Relaxed structures from a DFT study of Au at the coincidence interface of Mo(001) with TiN(001)

They can include metastable forms and reference structures, such as a clean host or a free molecule. Learned potentials proposed many of the starting structures, and made any amorphous part.

A slab (AuMo74N36Ti36), relaxed in r2SCAN with the first 26 atoms held:
147
Lattice="6.3013 6.3013 0 -6.3013 6.3013 0 0 0 35.49" pbc="T T F"
Ti 0.128 2.231 12.841
N -2.032 6.373 12.768
Ti 2.118 4.221 12.874
Ti 0.077 6.375 12.884
Ti -2.03 8.482 12.884
Ti 2.101 8.51 12.869
Ti 0.106 10.506 12.869
Ti -2.035 4.213 12.968
N -4.114 4.291 12.956
N 0.045 4.298 12.969
N 4.235 4.281 12.975
N 2.178 6.338 12.975
Ti -4.191 6.37 12.968
Ti 4.269 6.372 12.971
N 0.043 8.448 12.971
N -4.107 8.45 12.969
N 0.029 0.049 13.082
N -2.054 2.132 13.082
Mo -3.588 4.816 15.112
Mo -0.289 4.812 15.117
Mo 2.977 5.08 15.126
Mo -3.592 8.115 15.117
Mo -0.277 8.128 15.126
Mo -0.518 1.585 15.201
Mo 3.044 7.966 15.172
Mo -0.438 11.449 15.172
N 0.052 2.156 6.526
N -2.043 4.259 6.495
N 2.16 4.264 6.509
N -4.146 6.362 6.495
N 0.057 6.362 6.499
N 4.257 6.362 6.512
N -2.044 8.463 6.498
N 2.162 8.458 6.517
N 0.053 10.567 6.518
Ti 0.056 0.06 6.684
Ti -2.044 2.161 6.684
Ti 2.157 2.159 6.675
Ti -4.143 4.262 6.677
Ti 0.054 4.263 6.675
Ti 4.257 4.26 6.679
Ti -2.045 6.362 6.652
Ti 2.158 6.36 6.679
Ti 0.056 8.46 6.673
N -2.045 6.361 8.646
N 0.056 0.06 8.691
N -2.043 2.16 8.691
Ti 0.06 2.164 8.717
N 2.158 2.157 8.674
N -4.142 4.264 8.68
Ti -2.045 4.257 8.668
N 0.053 4.263 8.674
Ti 2.15 4.254 8.69
N 4.259 4.261 8.679
Ti -4.149 6.361 8.668
Ti 0.061 6.362 8.676
N 2.158 6.363 8.679
Ti 4.259 6.363 8.692
Ti -2.043 8.465 8.676
N 0.055 8.46 8.669
Ti 2.152 8.468 8.702
Ti 0.062 10.557 8.701
Ti 0.039 0.058 10.831
Ti -2.046 2.143 10.833
N 0.057 2.162 10.809
N -2.043 4.249 10.832
Ti -4.121 4.285 10.791
Ti 0.038 4.279 10.782
N 2.155 4.259 10.808
Ti 4.254 4.294 10.809
Ti -2.057 6.348 10.799
N -4.156 6.362 10.831
N 0.064 6.363 10.81
Ti 2.19 6.358 10.807
Ti -4.126 8.443 10.782
N -2.042 8.47 10.811
Ti 0.047 8.452 10.77
N 2.158 8.463 10.813
N 0.058 10.563 10.813
N 4.263 6.367 10.853
Mo 1.245 3.347 16.613
Mo -1.91 6.49 16.564
Mo 1.227 6.498 16.614
Mo -1.903 9.627 16.61
Mo 1.236 9.636 16.624
Mo -1.906 3.365 16.651
Mo -5.037 6.496 16.651
Mo 4.386 6.487 16.806
Mo -3.475 4.923 18.234
Mo -0.331 4.929 18.23
Mo 2.807 4.905 18.234
Mo -3.469 8.066 18.231
Mo -0.337 8.06 18.229
Mo 2.801 8.077 18.248
Mo -0.322 11.2 18.249
Mo -0.32 1.777 18.258
Mo 1.247 3.342 19.793
Mo -1.904 3.351 19.801
Mo -5.047 6.491 19.799
Mo -1.905 6.494 19.77
Mo 1.239 6.49 19.8
Mo -1.907 9.636 19.785
Mo 1.245 9.641 19.806
Mo 4.398 6.492 19.855
Mo -0.327 1.766 21.393
Mo -3.476 4.915 21.38
Mo -0.327 4.916 21.382
Mo 2.822 4.912 21.387
Mo -3.476 8.065 21.383
Mo -0.331 8.064 21.378
Mo 2.823 8.066 21.387
Mo -0.326 11.214 21.388
Mo 1.25 3.347 22.943
Mo -5.052 6.49 22.943
Mo -1.897 6.489 22.948
Mo -1.901 9.641 22.947
Mo -1.901 3.338 22.952
Mo 1.251 6.497 22.989
Mo 4.397 6.489 22.974
Mo 1.25 9.638 22.977
Mo -0.343 1.76 24.527
Mo -3.471 4.901 24.523
Mo -0.33 4.928 24.532
Mo 2.829 4.925 24.532
Mo -3.452 8.058 24.527
Mo -0.317 8.063 24.522
Mo 2.817 8.064 24.523
Mo -0.327 11.201 24.522
Mo -1.915 3.339 26.121
Mo 1.253 3.342 26.072
Mo -5.049 6.474 26.068
Mo -1.884 6.508 26.14
Mo 4.387 6.507 26.146
Mo -1.882 9.639 26.118
Mo 1.251 6.503 26.176
Mo 1.252 9.618 26.179
Mo -0.244 1.756 27.649
Mo -0.317 4.781 27.594
Mo 2.817 4.772 27.595
Mo -3.53 4.998 27.583
Mo -3.546 8.051 27.648
Mo -0.465 8.115 27.563
Mo 2.955 8.117 27.561
Mo -0.261 11.302 27.586
Mo 1.249 3.405 29.005
Mo -5.047 6.514 28.992
Au 1.252 6.489 29.117

A slab (AuMo73N36Ti36), relaxed in r2SCAN with the first 26 atoms held:
146
Lattice="6.3013 6.3013 0 -6.3013 6.3013 0 0 0 35.49" pbc="T T F"
Ti 0.128 2.231 12.841
N -2.032 6.373 12.768
Ti 2.118 4.221 12.874
Ti 0.077 6.375 12.884
Ti -2.03 8.482 12.884
Ti 2.101 8.51 12.869
Ti 0.106 10.506 12.869
Ti -2.035 4.213 12.968
N -4.114 4.291 12.956
N 0.045 4.298 12.969
N 4.235 4.281 12.975
N 2.178 6.338 12.975
Ti -4.191 6.37 12.968
Ti 4.269 6.372 12.971
N 0.043 8.448 12.971
N -4.107 8.45 12.969
N 0.029 0.049 13.082
N -2.054 2.132 13.082
Mo -3.588 4.816 15.112
Mo -0.289 4.812 15.117
Mo 2.977 5.08 15.126
Mo -3.592 8.115 15.117
Mo -0.277 8.128 15.126
Mo -0.518 1.585 15.201
Mo 3.044 7.966 15.172
Mo -0.438 11.449 15.172
N 0.052 2.156 6.526
N -2.043 4.259 6.494
N 2.161 4.263 6.509
N -4.146 6.362 6.495
N 0.058 6.361 6.498
N 4.258 6.361 6.512
N -2.044 8.463 6.498
N 2.162 8.458 6.517
N 0.053 10.567 6.517
Ti 0.056 0.059 6.684
Ti -2.045 2.161 6.684
Ti 2.158 2.158 6.675
Ti -4.143 4.263 6.677
Ti 0.055 4.262 6.675
Ti 4.256 4.261 6.678
Ti -2.044 6.361 6.652
Ti 2.158 6.361 6.679
Ti 0.055 8.46 6.673
N -2.044 6.36 8.646
N 0.056 0.06 8.691
N -2.043 2.16 8.691
Ti 0.06 2.164 8.718
N -4.142 4.263 8.68
Ti -2.045 4.257 8.668
N 0.053 4.262 8.674
Ti 2.15 4.253 8.69
N 4.258 4.261 8.679
Ti -4.149 6.36 8.668
Ti 0.061 6.362 8.676
N 2.157 6.362 8.679
Ti 4.259 6.363 8.692
N -4.143 8.458 8.674
Ti -2.043 8.465 8.676
N 0.055 8.46 8.669
Ti 2.152 8.468 8.702
Ti 0.063 10.556 8.701
Ti 0.039 0.058 10.83
Ti -2.046 2.143 10.833
N 0.057 2.161 10.809
N -2.043 4.248 10.832
Ti -4.12 4.284 10.79
Ti 0.038 4.279 10.782
N 2.156 4.259 10.807
Ti 4.254 4.294 10.809
Ti -2.057 6.348 10.798
N -4.156 6.361 10.831
N 0.064 6.363 10.81
Ti 2.19 6.357 10.807
Ti -4.126 8.443 10.782
N -2.042 8.47 10.811
Ti 0.046 8.452 10.768
N 2.159 8.463 10.813
N 0.058 10.563 10.813
N 4.263 6.367 10.853
Mo 1.24 3.346 16.613
Mo -1.915 6.49 16.562
Mo 1.222 6.498 16.611
Mo -1.908 9.627 16.608
Mo 1.229 9.636 16.621
Mo -1.912 3.365 16.652
Mo -5.042 6.495 16.651
Mo 4.381 6.486 16.806
Mo -3.484 4.924 18.236
Mo -0.34 4.928 18.228
Mo 2.798 4.905 18.233
Mo -3.478 8.067 18.231
Mo -0.346 8.06 18.233
Mo 2.793 8.077 18.245
Mo -0.331 11.201 18.25
Mo -0.329 1.777 18.257
Mo 1.234 3.341 19.791
Mo -1.917 3.35 19.802
Mo -5.06 6.491 19.799
Mo -1.916 6.494 19.764
Mo 1.227 6.489 19.795
Mo -1.919 9.634 19.784
Mo 1.233 9.642 19.803
Mo 4.385 6.491 19.854
Mo -0.346 1.768 21.389
Mo -3.492 4.916 21.387
Mo -0.344 4.919 21.377
Mo 2.806 4.914 21.39
Mo -3.49 8.066 21.381
Mo -0.344 8.066 21.395
Mo 2.808 8.067 21.378
Mo -0.343 11.215 21.388
Mo 1.23 3.343 22.948
Mo -5.073 6.489 22.948
Mo -1.918 6.493 22.936
Mo -1.919 9.639 22.942
Mo -1.924 3.34 22.958
Mo 1.23 6.495 22.975
Mo 4.377 6.49 22.975
Mo 1.228 9.638 22.976
Mo -0.372 1.766 24.525
Mo -3.49 4.904 24.521
Mo -0.355 4.931 24.525
Mo 2.808 4.926 24.52
Mo -3.47 8.066 24.53
Mo -0.333 8.065 24.547
Mo 2.798 8.067 24.501
Mo -0.354 11.203 24.526
Mo 1.225 3.337 26.067
Mo -5.076 6.491 26.066
Mo -1.938 6.458 26.088
Mo 1.263 6.468 26.148
Mo -1.939 9.672 26.089
Mo 1.265 9.662 26.148
Mo -1.932 3.33 26.157
Mo 4.369 6.502 26.16
Mo 2.801 8.067 27.508
Mo -0.262 1.768 27.622
Mo 2.748 4.813 27.589
Mo -0.309 4.884 27.596
Mo -3.546 5.01 27.589
Mo -0.305 11.255 27.597
Mo -3.534 8.064 27.678
Au -0.392 8.066 27.748
Mo 1.257 3.359 28.957
Mo -5.042 6.473 28.954

A slab (AuMo74N36Ti36), relaxed in r2SCAN with the first 26 atoms held:
147
Lattice="6.3013 6.3013 0 -6.3013 6.3013 0 0 0 35.49" pbc="T T F"
Ti 0.128 2.231 12.841
N -2.032 6.373 12.768
Ti 2.118 4.221 12.874
Ti 0.077 6.375 12.884
Ti -2.03 8.482 12.884
Ti 2.101 8.51 12.869
Ti 0.106 10.506 12.869
Ti -2.035 4.213 12.968
N -4.114 4.291 12.956
N 0.045 4.298 12.969
N 4.235 4.281 12.975
N 2.178 6.338 12.975
Ti -4.191 6.37 12.968
Ti 4.269 6.372 12.971
N 0.043 8.448 12.971
N -4.107 8.45 12.969
N 0.029 0.049 13.082
N -2.054 2.132 13.082
Mo -3.588 4.816 15.112
Mo -0.289 4.812 15.117
Mo 2.977 5.08 15.126
Mo -3.592 8.115 15.117
Mo -0.277 8.128 15.126
Mo -0.518 1.585 15.201
Mo 3.044 7.966 15.172
Mo -0.438 11.449 15.172
Au -2.029 6.357 3.926
N 0.05 2.155 6.534
N -2.044 4.241 6.541
N 2.161 4.265 6.517
N -4.163 6.362 6.54
Ti -2.046 6.36 6.454
N 0.074 6.361 6.545
N 4.257 6.361 6.518
N -2.045 8.479 6.543
N 2.163 8.456 6.525
N 0.051 10.568 6.526
Ti 0.051 0.059 6.685
Ti -2.046 2.156 6.685
Ti -4.139 4.267 6.662
Ti 0.049 4.267 6.66
Ti 4.256 4.264 6.679
Ti 2.161 6.361 6.68
Ti -4.139 8.455 6.66
Ti 0.05 8.455 6.658
N -2.045 6.36 8.63
N -2.044 2.166 8.688
Ti 0.058 2.164 8.714
N 2.157 2.158 8.666
N -4.143 4.263 8.672
Ti -2.046 4.28 8.665
N 0.054 4.261 8.666
Ti 2.151 4.254 8.688
N -6.239 6.361 8.689
Ti -4.125 6.361 8.665
Ti 0.034 6.362 8.671
N 2.15 6.362 8.677
Ti 4.259 6.363 8.694
Ti -2.043 8.44 8.671
N 0.055 8.461 8.661
Ti 2.151 8.467 8.7
N -2.043 10.556 8.677
Ti 0.061 10.556 8.699
Ti 0.036 0.058 10.829
Ti -2.046 2.14 10.831
N 0.057 2.161 10.808
N -2.044 4.25 10.833
Ti -4.119 4.286 10.788
Ti 0.036 4.28 10.778
N 2.155 4.259 10.807
Ti 4.253 4.298 10.807
Ti -2.059 6.347 10.813
N -4.155 6.362 10.832
N 0.063 6.363 10.811
Ti 2.194 6.357 10.806
Ti -4.125 8.442 10.778
N -2.042 8.469 10.812
Ti 0.044 8.45 10.767
N 2.158 8.463 10.812
N 0.058 10.563 10.812
N 4.263 6.367 10.854
Mo 1.241 3.347 16.614
Mo -1.913 6.491 16.564
Mo 1.223 6.498 16.613
Mo -1.907 9.628 16.61
Mo 1.231 9.637 16.625
Mo -1.91 3.366 16.652
Mo -5.04 6.496 16.652
Mo 4.382 6.487 16.806
Mo -3.482 4.924 18.234
Mo -0.339 4.93 18.229
Mo 2.8 4.906 18.232
Mo -3.476 8.068 18.231
Mo -0.345 8.061 18.227
Mo 2.793 8.078 18.246
Mo -0.329 11.201 18.25
Mo -0.327 1.778 18.258
Mo 1.237 3.343 19.792
Mo -1.913 3.351 19.803
Mo -5.057 6.492 19.8
Mo -1.915 6.494 19.768
Mo 1.229 6.49 19.797
Mo -1.917 9.636 19.788
Mo 1.235 9.643 19.806
Mo 4.388 6.492 19.854
Mo -0.339 1.768 21.392
Mo -3.489 4.917 21.381
Mo -0.34 4.919 21.379
Mo 2.809 4.915 21.384
Mo -3.489 8.067 21.383
Mo -0.344 8.067 21.374
Mo 2.811 8.068 21.383
Mo -0.338 11.216 21.389
Mo 1.235 3.344 22.942
Mo -5.067 6.491 22.944
Mo -1.915 6.491 22.949
Mo -1.917 3.341 22.959
Mo 1.236 6.495 22.976
Mo 4.385 6.492 22.975
Mo -1.915 9.643 22.953
Mo 1.235 9.64 22.979
Mo -0.362 1.767 24.527
Mo -3.488 4.902 24.527
Mo -0.345 4.934 24.526
Mo 2.81 4.93 24.524
Mo -3.468 8.066 24.527
Mo -0.332 8.066 24.509
Mo 2.798 8.068 24.511
Mo -0.343 11.202 24.526
Mo -1.938 3.332 26.142
Mo 1.235 3.352 26.064
Mo -5.067 6.48 26.064
Mo -1.896 6.501 26.138
Mo 4.362 6.501 26.143
Mo -1.894 9.632 26.136
Mo 1.233 6.509 26.176
Mo 1.234 9.625 26.178
Mo -0.468 8.066 27.525
Mo 2.923 8.067 27.523
Mo -0.252 1.77 27.647
Mo -0.274 4.826 27.592
Mo 2.739 4.814 27.593
Mo -3.559 5.011 27.594
Mo -3.576 8.066 27.646
Mo -0.273 11.315 27.594
Mo 1.232 3.355 28.991
Mo -5.066 6.479 28.989

A slab (AuMo74N36Ti36), relaxed in r2SCAN with the first 26 atoms held:
147
Lattice="6.3013 6.3013 0 -6.3013 6.3013 0 0 0 35.49" pbc="T T F"
Ti 0.128 2.231 12.841
N -2.032 6.373 12.768
Ti 2.118 4.221 12.874
Ti 0.077 6.375 12.884
Ti -2.03 8.482 12.884
Ti 2.101 8.51 12.869
Ti 0.106 10.506 12.869
Ti -2.035 4.213 12.968
N -4.114 4.291 12.956
N 0.045 4.298 12.969
N 4.235 4.281 12.975
N 2.178 6.338 12.975
Ti -4.191 6.37 12.968
Ti 4.269 6.372 12.971
N 0.043 8.448 12.971
N -4.107 8.45 12.969
N 0.029 0.049 13.082
N -2.054 2.132 13.082
Mo -3.588 4.816 15.112
Mo -0.289 4.812 15.117
Mo 2.977 5.08 15.126
Mo -3.592 8.115 15.117
Mo -0.277 8.128 15.126
Mo -0.518 1.585 15.201
Mo 3.044 7.966 15.172
Mo -0.438 11.449 15.172
Au 1.037 9.443 4.168
N 0.055 2.159 6.544
N -2.043 4.254 6.493
N 2.158 4.262 6.524
N -4.15 6.362 6.493
N 0.062 6.362 6.5
N 4.258 6.362 6.521
N -2.043 8.468 6.5
Ti 0.068 8.473 6.546
Ti -4.157 4.249 6.574
Ti -2.044 6.361 6.633
N 2.198 8.427 6.635
N 0.021 10.603 6.635
Ti 0.055 0.061 6.688
Ti -2.043 2.16 6.687
Ti 0.052 4.266 6.676
Ti 4.256 4.264 6.681
Ti 2.16 6.36 6.681
Ti -4.14 8.457 6.676
N -2.044 6.361 8.633
N 0.056 8.462 8.644
N 0.057 0.061 8.693
N -2.043 2.162 8.693
Ti 0.066 2.17 8.722
Ti 2.144 4.248 8.692
N -4.143 4.263 8.655
Ti -2.055 4.259 8.659
N 0.049 4.267 8.673
N 4.257 4.261 8.681
Ti -4.147 6.351 8.659
Ti 0.059 6.378 8.669
N 2.157 6.361 8.681
Ti 4.26 6.364 8.699
N -4.138 8.454 8.673
Ti -2.027 8.464 8.669
Ti 2.139 8.476 8.713
Ti 0.071 10.545 8.713
Ti 0.04 0.06 10.833
Ti -2.044 2.144 10.835
N 0.058 2.162 10.811
N -2.045 4.25 10.83
Ti -4.119 4.286 10.8
Ti 0.035 4.282 10.776
N 2.155 4.259 10.809
Ti 4.254 4.294 10.811
Ti -2.056 6.349 10.795
N -4.155 6.361 10.83
N 0.064 6.364 10.809
Ti 2.19 6.358 10.809
Ti -4.123 8.441 10.776
N -2.041 8.47 10.809
Ti 0.046 8.451 10.785
N 2.159 8.463 10.819
N 0.058 10.564 10.819
N 4.263 6.367 10.856
Mo 1.242 3.348 16.616
Mo -1.913 6.491 16.564
Mo 1.224 6.499 16.614
Mo -1.906 9.629 16.611
Mo 1.232 9.637 16.626
Mo -1.909 3.366 16.653
Mo -5.04 6.496 16.652
Mo 4.383 6.487 16.806
Mo -3.48 4.925 18.235
Mo -0.338 4.931 18.23
Mo 2.801 4.907 18.233
Mo -3.475 8.068 18.232
Mo -0.343 8.061 18.228
Mo 2.795 8.079 18.247
Mo -0.325 1.779 18.258
Mo -0.327 11.201 18.25
Mo 1.24 3.344 19.794
Mo -1.911 3.352 19.804
Mo -5.054 6.493 19.801
Mo -1.912 6.495 19.77
Mo 1.231 6.491 19.797
Mo -1.915 9.637 19.789
Mo 1.238 9.644 19.807
Mo 4.39 6.493 19.854
Mo -0.336 1.769 21.393
Mo -3.486 4.919 21.382
Mo -0.337 4.92 21.381
Mo 2.812 4.916 21.385
Mo -3.486 8.068 21.384
Mo -0.341 8.068 21.375
Mo 2.814 8.07 21.384
Mo -0.335 11.218 21.391
Mo 1.238 3.345 22.944
Mo -5.064 6.492 22.945
Mo -1.914 3.342 22.96
Mo -1.911 6.493 22.951
Mo 1.239 6.497 22.977
Mo 4.389 6.493 22.976
Mo -1.912 9.645 22.955
Mo 1.238 9.641 22.98
Mo -0.358 1.769 24.529
Mo -3.484 4.903 24.529
Mo -0.341 4.936 24.527
Mo 2.814 4.932 24.526
Mo -3.464 8.067 24.529
Mo -0.328 8.068 24.511
Mo 2.802 8.069 24.512
Mo -0.339 11.203 24.528
Mo -1.934 3.334 26.143
Mo 1.239 3.354 26.066
Mo -5.063 6.482 26.066
Mo -1.893 6.503 26.14
Mo 4.366 6.503 26.144
Mo -1.89 9.634 26.138
Mo 1.237 6.511 26.177
Mo 1.238 9.627 26.179
Mo -0.466 8.068 27.526
Mo 2.931 8.069 27.525
Mo -0.247 1.772 27.649
Mo -0.27 4.829 27.594
Mo 2.743 4.816 27.595
Mo -3.555 5.012 27.595
Mo -3.573 8.068 27.648
Mo -0.269 11.317 27.596
Mo 1.236 3.36 28.992
Mo -5.062 6.48 28.991
